Q: What does r²SCAN give for C_O + H near the interface of amorphous HfO2 on amorphous InGaZnO4 (depth in a-InGaZnO4 = 0.9 Å, relative to interface 1) (remark: one site in one model; includes a wider rearrangement of the stack; its depth differs with its charge; the passivant doesn't stay bonded at the defect; not checked against measurements)?
A: The binding energy (positive if bound) relative to interstitial H 5.8 Å into the amorphous InGaZnO4, Fermi level at the VBM of amorphous InGaZnO4 is -0.59 eV.